Simulation summary

clean ruthenium (0001) surface, reaction Hf(NMe2)4 → C8H23HfN4* + H* (by C-H scission; Hf(NMe2)4 = tetrakis(dimethylamido)hafnium) at a full inhibitor layer of benzotriazole (bound by benzotriazole → C6H5N3*; 1.9 per nm²), less one molecule per cell,, A = 1.57 nm² per cell | r²SCAN+rVV10 | qB(reacting Ru, TS) from Bader charge analysis 0.06 e | qB(reacting C, TS) from Bader charge analysis 0.23 e | qB(reacting H, TS) from Bader charge analysis -0.06 e